DFT results

| Crystal | Space group | Functional | Result |
|---|---|---|---|
| CsCeTeSe | P-3m1 | r2SCAN+rVV10 | nearest-neighbour Ce–Se distance 3.03 Å; nearest-neighbour Ce–Te distance 3.19 Å; nearest-neighbour Cs–Se distance 3.64 Å |
| Ir2ZnGe | P4/mmm | r2SCAN | nearest-neighbour Ir–Ge distance 2.62 Å; nearest-neighbour Ir–Zn distance 2.62 Å |
| La2CoIr4P3 | P-4m2 | r2SCAN | nearest-neighbour Ir–P distance 2.36 Å; nearest-neighbour Co–Ir distance 2.42 Å; nearest-neighbour La–P distance 3.15 Å |
| Tl2Dy2ZrSe6 | C2/m | r2SCAN+rVV10 | nearest-neighbour Zr–Se distance 2.71 Å; nearest-neighbour Dy–Se distance 2.84 Å; nearest-neighbour Tl–Se distance 3.23 Å |
| Sc9HfIn2 | P4/mmm | r2SCAN | closest Sc–Sc contact distance 3.17 Å; nearest-neighbour Sc–In distance 3.20 Å; nearest-neighbour Sc–Hf distance 3.21 Å |
| YCu3Rh4O12 | Im-3 | r2SCAN | nearest-neighbour Cu–O distance 1.88 Å; nearest-neighbour Rh–O distance 2.00 Å; nearest-neighbour Y–O distance 2.56 Å |
| C24H42As2Br2Pd | P-1 | r2SCAN+rVV10 | nearest-neighbour C–H distance 1.08 Å; closest C–C contact distance 1.33 Å; nearest-neighbour C–As distance 1.97 Å; nearest-neighbour Pd–As distance 2.41 Å; nearest-neighbour Pd–Br distance 2.45 Å |
| Hf2CrNi | P4/mmm | r2SCAN | nearest-neighbour Hf–Ni distance 2.75 Å; nearest-neighbour Hf–Cr distance 2.79 Å |
| ScIrGa2 | Cmcm | r2SCAN | nearest-neighbour Ir–Ga distance 2.54 Å; nearest-neighbour Sc–Ir distance 2.75 Å |
| Cs3LiMg2Cl8 | P-3m1 | r2SCAN+rVV10 | nearest-neighbour Mg–Cl distance 2.28 Å; nearest-neighbour Li–Cl distance 2.60 Å; nearest-neighbour Cs–Cl distance 3.29 Å |
| Sr2Mg16Al | R3m | r2SCAN | nearest-neighbour Mg–Al distance 2.92 Å; closest Mg–Mg contact distance 2.99 Å; nearest-neighbour Sr–Al distance 3.55 Å; nearest-neighbour Sr–Mg distance 3.69 Å |
| FePd8In2 | Immm | r2SCAN | nearest-neighbour Fe–Pd distance 2.70 Å; closest Pd–Pd contact distance 2.70 Å; nearest-neighbour Pd–In distance 2.72 Å |
| RbLuMgTe3 | P21/m | r2SCAN+rVV10 | nearest-neighbour Mg–Te distance 2.71 Å; nearest-neighbour Lu–Te distance 2.97 Å; nearest-neighbour Rb–Te distance 3.62 Å |
| Sr2Ir3AgGa4 | P-4m2 | r2SCAN | nearest-neighbour Ir–Ga distance 2.50 Å; nearest-neighbour Ag–Ga distance 2.56 Å; nearest-neighbour Sr–Ga distance 3.33 Å |
| Ni2AuSn4 | R-3m | r2SCAN | nearest-neighbour Ni–Sn distance 2.60 Å; nearest-neighbour Ni–Au distance 2.65 Å |
| MgRhPtGa | F-43m | r2SCAN | nearest-neighbour Mg–Pt distance 2.65 Å; nearest-neighbour Mg–Rh distance 2.65 Å; nearest-neighbour Rh–Ga distance 2.65 Å |
| V6O7F5 | C2 | r2SCAN+U | nearest-neighbour V–O distance 1.85 Å; nearest-neighbour V–F distance 2.02 Å |
| WPd5Au4 | P4/mmm | r2SCAN | nearest-neighbour W–Pd distance 2.73 Å; closest Au–Au contact distance 2.81 Å; closest Pd–Pd contact distance 2.81 Å |
| CsTl(SeO4)2 | R-3 | r2SCAN | nearest-neighbour Se–O distance 1.62 Å; nearest-neighbour Tl–O distance 2.25 Å; nearest-neighbour Cs–O distance 3.17 Å |
| MgZr3P4 | P2/c | r2SCAN | nearest-neighbour Mg–P distance 2.62 Å; nearest-neighbour Zr–P distance 2.64 Å |
| C22H28F2O9 | C2 | r2SCAN+rVV10 | nearest-neighbour H–O distance 0.99 Å; nearest-neighbour C–H distance 1.08 Å; nearest-neighbour C–F distance 1.35 Å; closest C–C contact distance 1.38 Å; nearest-neighbour C–O distance 1.40 Å |
| C17H13BF2N2O | P-1 | r2SCAN+rVV10 | nearest-neighbour C–H distance 1.08 Å; nearest-neighbour C–N distance 1.30 Å; nearest-neighbour C–O distance 1.32 Å; closest C–C contact distance 1.37 Å; nearest-neighbour B–F distance 1.39 Å |
| Sr3Pt2Ga4 | C2/m | r2SCAN | nearest-neighbour Pt–Ga distance 2.49 Å; nearest-neighbour Sr–Ga distance 3.30 Å; nearest-neighbour Sr–Pt distance 3.32 Å |
| Sr2Pd4Ge3P | P-4m2 | r2SCAN | nearest-neighbour Pd–Ge distance 2.51 Å; nearest-neighbour Pd–P distance 2.51 Å; nearest-neighbour Sr–Ge distance 3.26 Å |
| CaPtCd | Pnma | r2SCAN | nearest-neighbour Pt–Cd distance 2.76 Å; nearest-neighbour Ca–Pt distance 3.05 Å |
| TlZnScF6 | Imma | r2SCAN | nearest-neighbour Zn–F distance 1.96 Å; nearest-neighbour Sc–F distance 2.00 Å; nearest-neighbour Tl–F distance 2.53 Å |
| ScZr2AlN | P4/mmm | r2SCAN | nearest-neighbour Sc–N distance 2.18 Å; nearest-neighbour Zr–N distance 2.23 Å; nearest-neighbour Zr–Al distance 3.12 Å |
| NaTlUF6 | P-31c | r2SCAN+U | nearest-neighbour U–F distance 2.19 Å; nearest-neighbour Na–F distance 2.31 Å; nearest-neighbour Tl–F distance 2.81 Å |
| Sr2(O2)Br3 | C2/m | r2SCAN+rVV10 | closest O–O contact distance 1.34 Å; nearest-neighbour Sr–O distance 2.47 Å; nearest-neighbour Sr–Br distance 3.07 Å |
| La8Ga2Si | C2/m | r2SCAN | nearest-neighbour La–Si distance 3.09 Å; nearest-neighbour La–Ga distance 3.21 Å |
| BaSrPdO4 | I4mm | r2SCAN | nearest-neighbour Pd–O distance 2.01 Å; nearest-neighbour Ba–O distance 2.54 Å; nearest-neighbour Sr–O distance 2.54 Å |
| Zr9Re4P | P63/mmc | r2SCAN | closest Re–Re contact distance 2.69 Å; nearest-neighbour Zr–P distance 2.69 Å; nearest-neighbour Zr–Re distance 2.93 Å |